First-principles data

With rev-vdW-DF2, we obtain for the band of the O-H stretch of OH bonded to Ru and Si (one mode per cell) at the reacting site before the step O-Ru(C5H5)* + HCOOH → O-Ru(O2CH)* + CpH (earlier: RuCp2 binds at O-H and loses Cp as CpH) on α-cristobalite SiO2(101) with 4.9 single silanols per nm² (1.6 nm² cell) (remark: such values missed their lab check in r2SCAN+rVV10) a vibrational frequency in the harmonic approximation of 3664 cm⁻¹.